{"compound": "TiAl2", "space_group": "I41/amd", "method": "DFT-PBEsol", "N(E) within ~0.4 eV of E_F [states/eV per atom]": 0.455}
{"compound": "perovskite potassium nickel trifluoride", "method": "SCAN", "maximum atom-resolved spin moment [μB]": 1.705, "experimental value": "ordered moment = 1.9 μB (perovskite, for Ni, neutron diffraction)"}